{"compound": "Os4Ir2B5", "space_group": "P63/mmc, No. 194", "method": "r2SCAN meta-GGA", "density [g/cm³]": 16.82, "energy above competing phases [meV/atom]": 34, "cohesive energy [eV/atom]": 7.28, "states at Fermi level [per eV per atom]": 0.41}
{"compound": "MnAlSi2", "space_group": "Cmmm", "method": "r2SCAN meta-GGA", "density [g/cm³]": 3.89, "energy above competing phases [meV/atom]": 139, "cohesive energy [eV/atom]": 4.14, "states at Fermi level [per eV per atom]": 0.27}
{"compound": "YTaF8", "space_group": "Pc, No. 7", "method": "r2SCAN+rVV10", "density [g/cm³]": 5.75, "energy above competing phases [meV/atom]": 15, "cohesive energy [eV/atom]": 5.87}
{"compound": "CuAu-ordered copper indium sulfide", "method": "r2SCAN meta-GGA", "density [g/cm³]": 4.74, "energy above competing phases [meV/atom]": -42, "cohesive energy [eV/atom]": 3.69, "experiment": "CuInS2 (chalcopyrite, I-42d): density 4.75 g/cm³"}
{"compound": "iron diboride (FeB2)", "space_group": "Pmmn, No. 59", "method": "r2SCAN meta-GGA", "density [g/cm³]": 5.65, "energy above competing phases [meV/atom]": 65, "cohesive energy [eV/atom]": 5.79, "states at Fermi level [per eV per atom]": 0.18}
{"compound": "Ge2IrO6", "space_group": "P-421m", "method": "r2SCAN meta-GGA", "density [g/cm³]": 8.19, "energy above competing phases [meV/atom]": 7, "cohesive energy [eV/atom]": 5.07, "states at Fermi level [per eV per atom]": 0.14}
{"compound": "NiFeO(PO4)", "space_group": "Pnma", "method": "r2SCAN+U", "density [g/cm³]": 4.33, "energy above competing phases [meV/atom]": -19}
{"compound": "AgSi2As3", "space_group": "Cc", "system": "no spin", "method": "r2SCAN+rVV10", "density [g/cm³]": 4.89, "cohesive energy [eV/atom]": 3.67}
{"compound": "Rb2Fe2O3", "space_group": "Cm", "method": "r2SCAN+U", "density [g/cm³]": 3.67, "energy above competing phases [meV/atom]": 64}
{"compound": "CsCu6F18", "space_group": "P2/m", "method": "r2SCAN+U", "density [g/cm³]": 4.13, "energy above competing phases [meV/atom]": 23}
{"compound": "WAl2As4", "space_group": "P1, No. 1", "method": "r2SCAN+rVV10", "density [g/cm³]": 6.23, "energy above competing phases [meV/atom]": 105, "cohesive energy [eV/atom]": 4.30, "states at Fermi level [per eV per atom]": 0.14}
{"compound": "MnFe2IrO6", "space_group": "I212121, No. 24", "method": "r2SCAN+U", "density [g/cm³]": 7.06, "energy above competing phases [meV/atom]": 69}
{"compound": "In2Tc2O7", "space_group": "Fd-3m, No. 227", "method": "r2SCAN meta-GGA", "density [g/cm³]": 7.01, "energy above competing phases [meV/atom]": 43, "cohesive energy [eV/atom]": 5.09}
{"compound": "In3AsS6", "space_group": "P41212, No. 92", "method": "r2SCAN+rVV10", "density [g/cm³]": 4.28, "energy above competing phases [meV/atom]": 26, "cohesive energy [eV/atom]": 3.54}
{"compound": "ScTa3", "space_group": "P4/nmm, No. 129", "method": "r2SCAN meta-GGA", "density [g/cm³]": 12.33, "energy above competing phases [meV/atom]": 34, "cohesive energy [eV/atom]": 6.95, "states at Fermi level [per eV per atom]": 1.19}
{"compound": "Y2ZrGeSe6", "space_group": "R3, No. 146", "system": "spin polarisation off", "method": "r2SCAN+rVV10", "density [g/cm³]": 5.09, "cohesive energy [eV/atom]": 5.02}
{"compound": "TiNi5Ge", "space_group": "I4/mmm, No. 139", "method": "r2SCAN meta-GGA", "density [g/cm³]": 8.59, "energy above competing phases [meV/atom]": 19, "cohesive energy [eV/atom]": 4.92, "states at Fermi level [per eV per atom]": 0.40}
{"compound": "Ba2WS5", "space_group": "P212121", "method": "r2SCAN meta-GGA", "density [g/cm³]": 4.88, "energy above competing phases [meV/atom]": 65, "cohesive energy [eV/atom]": 4.86}
{"compound": "Zr(CO3)2", "space_group": "P21/c", "method": "r2SCAN+rVV10", "density [g/cm³]": 3.20, "energy above competing phases [meV/atom]": 23, "cohesive energy [eV/atom]": 6.44}
{"compound": "Cs3YAl2V8Si14O46", "space_group": "P1, No. 1", "method": "r2SCAN+U+rVV10", "density [g/cm³]": 2.87, "energy above competing phases [meV/atom]": 59}
{"compound": "Sr6(O2)7", "space_group": "P-1", "method": "r2SCAN meta-GGA", "density [g/cm³]": 4.19, "energy above competing phases [meV/atom]": 63, "cohesive energy [eV/atom]": 4.35}
{"compound": "MgSiN2", "space_group": "R-3m", "method": "r2SCAN meta-GGA", "density [g/cm³]": 3.98, "energy above competing phases [meV/atom]": 291, "cohesive energy [eV/atom]": 5.07, "experiment": "MgSiN2 (Pna21): density 3.12 g/cm³ (X-ray density, X-ray powder diffraction)"}
{"compound": "SrNb2", "space_group": "Cmcm, No. 63", "method": "r2SCAN meta-GGA", "density [g/cm³]": 4.88, "energy above competing phases [meV/atom]": 53, "cohesive energy [eV/atom]": 4.83, "states at Fermi level [per eV per atom]": 1.01}
{"compound": "CuTiS2", "space_group": "P-3", "method": "r2SCAN+rVV10", "density [g/cm³]": 4.40, "energy above competing phases [meV/atom]": 67, "cohesive energy [eV/atom]": 4.94, "states at Fermi level [per eV per atom]": 0.36}